{"compound": "amorphous InGaZnO4 with 6.9 OH groups/nm²", "system": "surface Ga atom (bonded to 5 O; 4.4 Å below the adsorbate-free surface's top heavy atom) beside intact adsorbed SiHCl3, areal coverage of 0.86 per square nanometer", "method": "PBEsol ΔSCF on r2SCAN+rVV10 geometries", "remark": "its lab check passed, but had no case like this; one small patch, and a learned potential made the glass; the surface is metastable, as it has a lower form; at best metastable, as a reacted form is lower; a bond of the surface opens", "Ga 2p3/2 binding energy shift relative to the substrate peak [eV]": 0.12}
{"compound": "hydroxylated α-Al2O3(0001), with 15.3 bridging OH per nm²", "system": "C atom (in C2H6Al; bonded to 3 H and Al; C-Al 1.99 Å) of the adsorbed product of the step O-SiMe3* + Al2Me6 → O-Al2Me5* + SiMe4 (earlier: SiMe3(NMe2) binds at O-H and loses NMe2 as HNMe2), coverage 0.73 per nm²", "method": "r2SCAN ΔSCF on r2SCAN+rVV10 geometries", "remark": "not checked against measurements; the product may have lower forms", "core-level C 1s binding-energy shift (relative to C bonded to 3 H and Al in gaseous Al2Me6) [eV]": -1.54, "initial-state part of the C 1s shift (relative to C bonded to 3 H and Al in gaseous Al2Me6) [eV]": -0.75, "final-state (screening) part of the C 1s shift (relative to C bonded to 3 H and Al in gaseous Al2Me6) [eV]": -0.79}
{"compound": "amorphous Si3N4 functionalized with NH2 (4.3/nm²) and NH (4.3/nm²)", "system": "etch step (*N)3Si(NH2) + H2O(g) → (*N)2Si(NH2)(OH) + *NH (H2O breaking the Si-N back bond), initial d(Si-N) = 1.72, 1.75, 1.77, 1.77 Å at the reacting Si, 1.77 Å bond broken, cell area 1.16 nm²", "method": "HSE06-D3(BJ)//r2SCAN+rVV10", "remark": "not checked against measurements; one patch of a glass that a learned potential made; one site of one small amorphous model; the surface is metastable, as it has a lower form", "adsorption energy ΔE_ads of the unreacted species (more negative = more strongly bound) [eV]": -0.68, "reaction energy from separated reactants to product at the most favorable site found [eV]": -0.65}
{"compound": "H/Si(110) surface, H-covered everywhere but the reaction site", "system": "reaction Ge2H6(g) → GeH3* + GeH3* (dissociative adsorption) at two bonded surface atoms (bare Si and bare Si), periodic surface cell, 1.25 nm²", "method": "rev-vdW-DF2//r2SCAN+rVV10", "remark": "r2SCAN+rVV10 missed its lab check on barriers; other bonds change too; the product isn't quite the equation's", "activation energy of the reverse reaction [eV]": 0.98}
{"compound": "Sc solute at the Σ5(310)[001] STGB in bcc Mo", "system": "replacing the most tightly squeezed molybdenum atom, one solute atom for every 0.78 nm²", "method": "r2SCAN", "remark": "this method missed its lab check", "E_seg relative to a substitutional site in bulk Mo (negative if bound) [eV]": 0.12}
{"compound": "atomic Cl adsorbed on fluorinated bixbyite In2O3(111), with 10.1 F per nm²", "system": "surface concentration 0.56E14 cm-2", "method": "r2SCAN+rVV10", "remark": "not checked against measurements; distant slab atoms move, so it may depend on the cell's size; one of several forms of this termination", "ΔE_ads (negative means binding) [eV]": -0.90, "E(adsorbate/surface) − E(surface) − ½E(Cl2) [eV]": 0.41}
{"compound": "Nb7B6C3", "space_group": "Cmmm", "system": "r2SCAN structure, axes a < c < b", "method": "LAK", "average carrier speed at the Fermi level [×10⁵ m/s]": 5.38}
{"compound": "amorphous SiO2 with an OH coverage of 4.1 nm⁻²", "system": "etch step (*O)3Si(OH) + HCl(g) → (*O)3SiCl + H2O(g) (HCl replacing OH), initial first coordination shell of one Si: four O neighbors at 1.59, 1.61, 1.64, 1.65 Å, in-plane cell area 1.45 nm²", "method": "r2SCAN+rVV10", "remark": "this method missed its lab check on barriers; a lower path may exist; one patch of a glass that a learned potential made; one site of one small amorphous model; the surface is metastable, as it has a lower form", "reaction barrier with respect to the adsorbed reactant [eV]": 1.36, "transition-state energy relative to the separated reactants [eV]": 0.84, "reverse activation energy from the adsorbed products [eV]": 0.56}
{"compound": "BN", "space_group": "F-43m", "system": "S on N's site at the intrinsic stacking fault on (111), charge +1", "method": "HSE06 on r2SCAN geometries", "remark": "not checked against measurements", "dopant segregation energy at the site closest to the fault plane, taken from the side of the polar fault with the lower dopant energy, negative values meaning segregation is favored [eV]": -0.082, "minimum segregation energy over sites near the planar fault, for the side of the polar fault on which the defect has the lower energy, negative if bound to the fault [eV]": -0.115}
{"compound": "bare Cu(111)", "system": "RuO4 adsorbed on a full inhibitor layer of iodoethane (bound by EtI → C2H5* + I*; 2.7 per nm²), 1.48 nm² cell", "method": "transition-state theory on r2SCAN+rVV10", "remark": "not checked against measurements; with estimated vibrations", "Arrhenius E_a for molecular desorption at 250 °C [eV]": 3.00, "log10(A_des / s⁻¹) for molecular desorption at 250 °C": 17.0, "log10[k_des,mol (s⁻¹)] at 150 °C": -18.8, "log10[k_des,mol (s⁻¹)] at 250 °C": -11.9, "log10[k_des,mol (s⁻¹)] at 350 °C": -7.3}
{"compound": "reaction Si2H6* → 2 SiH3* on Si-terminated C54-TiSi2(111)", "method": "harmonic transition-state theory on r2SCAN+rVV10//rev-vdW-DF2", "remark": "the same calculation in rev-vdW-DF2 missed its lab check on barriers; no saddle, as the path falls straight to the products", "log10(k_f/s⁻¹) at 200 °C": 7.7, "log10(k_f/s⁻¹) at 300 °C": 8.2, "log10(k_f/s⁻¹) at 400 °C": 8.6, "log10 of the reverse reaction rate per site in s⁻¹ at unit coverages and 300 °C": 6.0, "log10 of the reaction probability per incident gas molecule at 300 °C": -2.6}
{"compound": "Ge", "system": "P interstitial", "method": "r2SCAN with HSE06 band edges", "remark": "an unsure finite-size correction; a lower state may be missing; spin-orbit coupling matters here, and is left out; a charge may not be stable; this method missed its lab check", "(1+/0) charge transition level above the VBM [eV]": 0.37, "(1+/0) charge transition level below the CBM [eV]": 0.39, "(0/1-) charge transition level above the VBM [eV]": 0.56, "(0/1-) charge transition level below the CBM [eV]": 0.19}